Formula; Space group; Theory; Result
monoclinic Mn₄Fe₃CuAs₄; No. 6; r2SCAN; "density 7.05 g/cm^3; decomposition energy (negative if stable) 80 meV/atom; cohesive energy per atom 3.74 eV per atom; electronic DOS g(EF) 0.34 per eV per atom"
Pt3Se2S4; P3m1; r²SCAN+rVV10; "density 8.26 g/cm^3; decomposition energy (negative if stable) 12 meV/atom; cohesive energy per atom 4.44 eV per atom"
W4Ir4In3Ga; P-43m; PBEsol; "density 14.50 g/cm^3; decomposition energy (negative if stable) 335 meV/atom; electronic DOS g(EF) 0.03 per eV per atom"
orthorhombic Pt₄AlSnGe₂; No. 36; r2SCAN; "density 13.09 g/cm^3; decomposition energy (negative if stable) 37 meV/atom; cohesive energy per atom 5.29 eV per atom; electronic DOS g(EF) 0.21 per eV per atom"
orthorhombic RuRh₃P₃; No. 62; r2SCAN; "density 8.59 g/cm^3; decomposition energy (negative if stable) 45 meV/atom; cohesive energy per atom 5.42 eV per atom; electronic DOS g(EF) 0.43 per eV per atom"
Hf4H; P3m1; r2SCAN; "density 12.86 g/cm^3; cohesive energy per atom 5.70 eV per atom; electronic DOS g(EF) 0.869 per eV per atom"
triclinic CsZn₄Ga₅Se₁₂; No. 1; r²SCAN+rVV10; "density 5.16 g/cm^3; decomposition energy (negative if stable) -8 meV/atom; cohesive energy per atom 3.36 eV per atom"
orthorhombic CaNi₂O₄; No. 63; r2SCAN; "density 5.35 g/cm^3; decomposition energy (negative if stable) 48 meV/atom; cohesive energy per atom 4.93 eV per atom; electronic DOS g(EF) 0.18 per eV per atom"